Computed values

Ti3B2C2(10-14) surface (space group R-3m) / GGA-PBEsol / surface energy per unit area: 3.03 J/m^2
BiAl2InSb2(001) surface (space group Imm2) / r2SCAN+rVV10 (remark: may be polar) / surface energy per unit area: 0.80 J/m^2
NaSnCl3 (space group R3c), (11-20) surface / r²SCAN / surface energy per unit area: 0.14 J/m^2
Mg5SiO4 (space group R-3m) / r²SCAN / mean atomic volume: 10.8 A^3/atom